First-principles data

## MgO(111) hydroxylated with 13.1 bridging OH nm⁻², etch step *Mg + *OH + HF(g) → *Mg-F + H2O(g) (HF turning OH into H2O), 0.91 nm² surface cell
r2SCAN+rVV10 results
remark: not checked against measurements
adsorption energy before reaction (negative if bound): -0.90 eV
reaction energy (from the separated reactants to the separated products): -0.94 eV
reaction energy (from the separated reactants to the adsorbed products, before desorption): -1.57 eV
desorption energy of the gaseous product: 0.63 eV

## hydrogen-terminated 4H-SiC(0001) with one Si-H bond per top-layer Si atom, etch step (*C)SiF3 + HF(g) + H2O(g) → *CH + H2O(g) + SiF4(g) (HF breaking the last Si-C back bond, with H2O as the proton's relay; once the site has reacted with 2 HF), 0.98 nm² surface cell
rev-vdW-DF2//r2SCAN+rVV10 results
remark: r2SCAN+rVV10 missed its lab check on barriers; a barrierless path may exist; a higher saddle may lie on the way; a lower path may exist; may include the relief of strain in an etched pit; on the hexagonally stacked one of this polytype's two terraces; the saddle covers only a later part of the step; the saddle covers only part of the step
reverse barrier (from the adsorbed products): 4.16 eV

## amorphous In-Zn oxide (In:Zn = 1:3), O atom (bonded to 4 Zn; 3.76 Å from the defect) at an O vacancy holding one H (charge -1; as H on metal; the missing O was bonded to 1 In and 3 Zn; nearest metals In at 1.7 Å, Zn at 1.9 Å, Zn at 2.0 Å, Zn at 2.2 Å and Zn at 3.1 Å)
r2SCAN meta-GGA results
remark: such values missed their lab check; a learned potential made the glass; it may ionize in a larger cell; metals trap two of the electrons, and in HSE06 such forms are almost never as stable as charge +1
quadrupole coupling C_Q of ¹⁷O: 3.81 MHz
field-gradient asymmetry η: 0.57

## Ge(001)-(2×1) with all other surface sites capped by H, reaction Sb(CH3)3(g) → Sb(CH3)2* + CH3* (dissociative adsorption) at the two atoms of one dimer (bare Ge and bare Ge), 2.56 nm² surface cell
rev-vdW-DF2//r2SCAN+rVV10 results
remark: not checked against measurements; one fragment hasn't reached its own site; other bonds change too
reaction energy (from the separated reactants to the product): -1.62 eV

## bare In₀.₅Ga₀.₅As(110) slab, recoil ejection of As from the surface, surface-normal outward recoil, As with 2 As-Ga / 1 As-In bonds to the surface, 0.18 Å below the topmost atom, lateral cell 1.46 nm², 0 K
HSE06 on r2SCAN geometries results
remark: not checked against measurements
frozen-atom removal energy (to take neutral As far away with every atom frozen): 5.45 eV

## one Sn atom on a free-standing trigonal-prismatic (1H) WSe₂ monolayer with two adjacent Se top-bottom pairs missing
rev-vdW-DF2 on r2SCAN+rVV10 geometries results
remark: not checked against measurements; leaving the opening costs more
barrier to pass through the sheet from where it lands: 1.57 eV
barrier to pass through the sheet from its deepest site: 1.62 eV

## Si0.5Ge0.5(100)-(2×1), with one H on each dimer atom, recoil ejection of H from the surface, kick 25° from the outward normal at a random open azimuth to the H atom, which has 1 H-Ge bond to the surface and is outermost, 1.22 nm² cell at 0 K
r2SCAN molecular dynamics results
remark: not checked against measurements
threshold recoil energy: 3.35 eV
ratio of the threshold recoil energy to the frozen-atom removal energy: 1.06

## α-cristobalite SiO₂(101) with a single-silanol density of 4.9 nm⁻², band of the O-H stretch of OH bonded to Hf (the 2nd highest in wavenumber of 3 such; one mode per cell) at the reacting site before the step Hf-O-H* + InMe3 → Hf-O-InMe2* + CH4 (earlier: HfCl4 binds at O-H and loses Cl as HCl, then H2O replaces the grafted group's Cl with OH, releasing HCl (three times)), cell area 1.6 nm²
r2SCAN+rVV10 results
mean length of the stretching bonds: 0.959 Å
Cartesian force constant between the bond's two atoms (along the bond): 51.2 eV/Å²